* α-cristobalite SiO2(101) with 4.9 single silanols per nm², reaction O-SiMe3* + MoO2Cl2 → O-MoO2Cl* + SiMe3Cl (inhibitor's displacement; following O-H* + SiMe3(NMe2) → O-SiMe3* + HNMe2; the grafted Si is bonded to one O of the surface), 1.63 nm² cell: RPBE//r2SCAN+rVV10 (remark: not checked against measurements) activation barrier (from the adsorbed state) 2.58 eV, transition-state energy (relative to the separated reactants) 2.93 eV, reverse barrier (from the adsorbed products) 2.25 eV, overall barrier (largest rise from any state to a later one, desorption included) 2.93 eV